| crystal | symmetry | system | method | result |
|---|---|---|---|---|
| Sr6IrAu | #12 | 197Au Mössbauer spectrum | r2SCAN+rVV10 | quadrupolar splitting for Au -0.65 mm/s; gold electric field gradient (Vzz) -6.03 ×10²¹ V/m²; EFG asymmetry (Au) 0.24 |
| Fe14RuIr | #65 | 193Ir Mössbauer spectrum | r2SCAN meta-GGA | quadrupolar splitting for Ir -0.39 mm/s; iridium electric field gradient (Vzz) -2.29 ×10²¹ V/m²; EFG asymmetry (Ir) 0.77 |
| Mg2IrGa3 | #166 | 193Ir Mössbauer spectrum | r2SCAN meta-GGA | quadrupolar splitting for Ir 0.19 mm/s; iridium electric field gradient (Vzz) 1.26 ×10²¹ V/m²; EFG asymmetry (Ir) 0.00 |
| Ba6Ir2Au | #162 | 193Ir Mössbauer spectrum | r2SCAN meta-GGA | quadrupolar splitting for Ir -0.68 mm/s; iridium electric field gradient (Vzz) -4.42 ×10²¹ V/m²; EFG asymmetry (Ir) 0.00 |
| Ca2Au6Ga | #164 | 197Au Mössbauer spectrum | r2SCAN meta-GGA | quadrupolar splitting for Au -1.25 mm/s; gold electric field gradient (Vzz) -11.4 ×10²¹ V/m²; EFG asymmetry (Au) 0.44 |
| MnFeIrGa | #216 | 193Ir Mössbauer spectrum | r2SCAN meta-GGA | quadrupolar splitting for Ir 0.66 mm/s; iridium electric field gradient (Vzz) 4.29 ×10²¹ V/m²; EFG asymmetry (Ir) 0.00 |
| AuGeBi | C2 | 197Au Mössbauer spectrum | r2SCAN+rVV10 | quadrupolar splitting for Au 3.10 mm/s; gold electric field gradient (Vzz) 29.1 ×10²¹ V/m²; EFG asymmetry (Au) 0.17 |
| Ag7Au2 | #189 | 197Au Mössbauer spectrum | r2SCAN meta-GGA | quadrupolar splitting for Au -0.38 mm/s |